DFT results

The band of the skeletal bend at CH bonded to two C and Mg (mixed with the bend of CH bonded to two C and Mg; the higher in wavenumber of 2 such; 2 modes per cell) at the reacting site after the step O-SiMe3* + MgCp2 → O-Mg(C5H5)* + Si(C5H5)Me3 (earlier: SiMe3(NMe2) binds at O-H and loses NMe2 as HNMe2) on (101)-oriented alpha-cristobalite SiO2 with 4.9 Q3 Si-OH surface sites per nm² (computational cell 1.6 nm² in area) was studied in r²SCAN+rVV10 (remark: such values missed their lab check in r2SCAN+rVV10; the product may have lower forms), where its harmonic wavenumber (intensity-weighted mean) equals 865 cm-1.